DFT results

r2SCAN+rVV10 gives monoclinic As1 P1 (space group P2_1/m) a number of electrons in occupied 4s states per As atom of 1.8, a DOS-weighted average of E − E_F over occupied As 4s states of -11.13 eV, a number of electrons in occupied 4p states per As atom of 3.1, a DOS-weighted average of E − E_F over occupied As 4p states of -4.33 eV, a number of electrons in occupied 3p states per P atom of 3.3 and a DOS-weighted average of E − E_F over occupied P 3p states of -4.65 eV. r2SCAN+rVV10 predicts that triclinic C14H12CuN6O2S2 (space group P-1) has a number of electrons in occupied 2p states per N atom of 3.7, a N 2p-band center vs. VBM (occupied states) of -5.00 eV, a number of electrons in occupied 1s states per H atom of 0.6, a H 1s-band center vs. VBM (occupied states) of -7.05 eV, a number of electrons in occupied 3p states per S atom of 4.4 and a S 3p-band center vs. VBM (occupied states) of -2.08 eV. DFT-r2SCAN predicts that PdAgAuSn2 (space group P4/nmm) has a number of electrons in occupied 4d states per Pd atom of 9.3, a DOS-weighted average of E − E_F over occupied Pd 4d states of -3.35 eV, a number of electrons in occupied 4d states per Ag atom of 9.9, a DOS-weighted average of E − E_F over occupied Ag 4d states of -4.57 eV, a number of electrons in occupied 5d states per Au atom of 9.6 and a DOS-weighted average of E − E_F over occupied Au 5d states of -5.20 eV. DFT-r2SCAN predicts that monoclinic K2 Mo3 O10 (space group C2/c) has a number of electrons in occupied 3p states per K atom of 6.0, a K 3p-band center vs. VBM (occupied states) of -10.66 eV, a number of electrons in occupied 4d states per Mo atom of 3.4, a Mo 4d-band center vs. VBM (occupied states) of -3.57 eV, a number of electrons in occupied 2p states per O atom of 4.7 and an O 2p-band center vs. VBM (occupied states) of -1.90 eV. DFT-r2SCAN predicts that tetragonal Rh5 Ti4 Zr1 (space group P4/mmm) has a number of electrons in occupied 4d states per Zr atom of 3.0, a DOS-weighted average of E − E_F over occupied Zr 4d states of -2.15 eV, a number of electrons in occupied 3d states per Ti atom of 2.7, a DOS-weighted average of E − E_F over occupied Ti 3d states of -2.99 eV, a number of electrons in occupied 4d states per Rh atom of 8.3 and a DOS-weighted average of E − E_F over occupied Rh 4d states of -3.56 eV. DFT-r2SCAN predicts that rhombohedral Ba1 Bi1 O3 (space group R3) has a number of electrons in occupied 5p states per Ba atom of 5.9, a Ba 5p-band center vs. VBM (occupied states) of -11.31 eV, a number of electrons in occupied 6s states per Bi atom of 1.4, a Bi 6s-band center vs. VBM (occupied states) of -8.76 eV, a number of electrons in occupied 6p states per Bi atom of 1.2 and a Bi 6p-band center vs. VBM (occupied states) of -3.82 eV. r2SCAN+rVV10 gives KCa2BiCl8 (space group P2/m) a number of electrons in occupied 3p states per K atom of 6.0, a K 3p-band center vs. VBM (occupied states) of -10.82 eV, a number of electrons in occupied 6s states per Bi atom of 2.0, a Bi 6s-band center vs. VBM (occupied states) of -8.73 eV, a number of electrons in occupied 6p states per Bi atom of 1.8 and a number of electrons in occupied 3p states per Cl atom of 5.7. DFT-r2SCAN predicts that rhombohedral As6 Hf4 O24 Sr1 (space group R-3) has a number of electrons in occupied 5d states per Hf atom of 1.7, a Hf 5d-band center vs. VBM (occupied states) of -3.11 eV, a number of electrons in occupied 4s states per As atom of 0.5, an As 4s-band center vs. VBM (occupied states) of -8.09 eV, a number of electrons in occupied 4p states per As atom of 1.1 and an As 4p-band center vs. VBM (occupied states) of -4.43 eV. DFT-r2SCAN predicts that TaP2O7 (space group P21) has a number of electrons in occupied 5d states per Ta atom of 2.5, a Ta 5d-band center vs. VBM (occupied states) of -5.69 eV, a number of electrons in occupied 3p states per P atom of 0.9, a P 3p-band center vs. VBM (occupied states) of -9.27 eV, a number of electrons in occupied 2p states per O atom of 4.7 and an O 2p-band center vs. VBM (occupied states) of -6.96 eV. DFT-r2SCAN predicts that orthorhombic Hf1 In1 Mg1 Zn1 (space group Pmmm) has a number of electrons in occupied 5p states per In atom of 2.9 and a DOS-weighted average of E − E_F over occupied In 5p states of -2.91 eV. r2SCAN+U predicts that monoclinic Mo5 O8 Sn1 (space group P2_1/c) has a number of electrons in occupied 5s states per Sn atom of 1.7, a Sn 5s-band center vs. VBM (occupied states) of -4.40 eV, a number of electrons in occupied 5p states per Sn atom of 1.0, a Sn 5p-band center vs. VBM (occupied states) of -3.79 eV, a number of electrons in occupied 4d states per Mo atom of 4.2 and a Mo 4d-band center vs. VBM (occupied states) of -3.35 eV. DFT-r2SCAN predicts that tetragonal Al2 Ir1 Nb1 (space group P4/mmm) has a number of electrons in occupied 4d states per Nb atom of 4.4, a DOS-weighted average of E − E_F over occupied Nb 4d states of -2.28 eV, a number of electrons in occupied 5d states per Ir atom of 8.2, a DOS-weighted average of E − E_F over occupied Ir 5d states of -3.84 eV, a number of electrons in occupied 3p states per Al atom of 2.1 and a DOS-weighted average of E − E_F over occupied Al 3p states of -4.36 eV.